Task: estimate the r2SCAN meta-GGA result for Sc4FeAl (C2/c).
Answer: mean Bader charge (Sc) 1.17 e, mean Bader charge (Fe) -2.26 e and mean Bader charge (Al) -2.41 e

Task: estimate the r2SCAN meta-GGA result for Mg4Rh2Ag3 (P-3m1).
Answer: mean Bader charge (Mg) 1.57 e, mean Bader charge (Rh) -1.73 e and mean Bader charge (Ag) -0.93 e

Q: What does r2SCAN meta-GGA give for Ag6IrF12 (R-3)?
A: The mean Bader charge (Ag) is 0.98 e, the mean Bader charge (Ir) is 2.13 e and the mean Bader charge (F) is -0.67 e.

Task: estimate the r2SCAN meta-GGA result for Ce5CuSn3 (P6_3/mcm).
Answer: mean Bader charge (Ce) 1.20 e, mean Bader charge (Cu) -0.81 e and mean Bader charge (Sn) -1.72 e

Task: estimate the r²SCAN+rVV10 result for C17H16N4S (P-1).
Answer: mean Bader charge (C) 0.15 e, mean Bader charge (H) 0.11 e, mean Bader charge (N) -1.12 e and mean Bader charge (S) 0.11 e

Task: estimate the r²SCAN+rVV10 result for Ga2HfBr4Cl2 (C2/m).
Answer: mean Bader charge (Ga) 0.73 e, mean Bader charge (Hf) 2.37 e, mean Bader charge (Br) -0.61 e and mean Bader charge (Cl) -0.69 e

Q: What does r2SCAN meta-GGA give for MgVNi14 (P4/mmm)?
A: The mean Bader charge (Mg) is 1.59 e, the mean Bader charge (V) is 1.14 e and the mean Bader charge (Ni) is -0.20 e.

Task: estimate the r²SCAN+rVV10 result for KCmSiSe4 (P2_1).
Answer: mean Bader charge (K) 0.84 e, mean Bader charge (Cm) 1.80 e, mean Bader charge (Si) 2.26 e and mean Bader charge (Se) -1.23 e

Q: What does r2SCAN meta-GGA give for BaMgZnO3 (Cmcm)?
A: The mean Bader charge (Ba) is 1.52 e, the mean Bader charge (Mg) is 1.73 e, the mean Bader charge (Zn) is 1.26 e and the mean Bader charge (O) is -1.50 e.

Q: What does r²SCAN+rVV10 give for CsRbKH3 (P2_1/m)?
A: The mean Bader charge (Cs) is 0.75 e, the mean Bader charge (Rb) is 0.77 e, the mean Bader charge (K) is 0.77 e and the mean Bader charge (H) is -0.77 e.

Task: estimate the r²SCAN+rVV10 result for C15H13ClN2OS (P-1).
Answer: mean Bader charge (C) 0.19 e, mean Bader charge (H) 0.10 e, mean Bader charge (O) -1.15 e, mean Bader charge (N) -1.36 e, mean Bader charge (S) -0.07 e and mean Bader charge (Cl) -0.25 e

Q: What does r²SCAN+rVV10 give for Ba2LaGaSe5 (P-1)?
A: The mean Bader charge (Ba) is 1.48 e, the mean Bader charge (La) is 1.84 e, the mean Bader charge (Ga) is 1.00 e and the mean Bader charge (Se) is -1.16 e.